According to MACE-MPA-0 (machine-learned potential), Co6AlAgCu6 [Pm] has a ΔEf of 0.06 eV/atom.